Simulation summary

bare Ta(110) slab, surface Ta atom (bonded to 10 Ta, and to F of the adsorbate; 0.1 Å above the adsorbate-free surface's top heavy atom; one of 6 alike) beside reacted WF6 (split into F4W (on Ta) and 2 × F (on Ta)), coverage 0.81 per nm²
functional: r2SCAN ΔSCF on r2SCAN+rVV10 geometries
remark: its lab check passed, but had no case like this; other products may be lower
Ta 4f7/2 core-level binding energy relative to EF (calibrated against one experimental peak): 22.20 eV
ΔBE(Ta 4f7/2) vs. the substrate peak: 0.63 eV
ΔBE_initial(Ta 4f7/2) vs. substrate peak: 0.76 eV
Ta 4f7/2 XPS shift due to final-state effects, measured from the substrate's own peak: -0.13 eV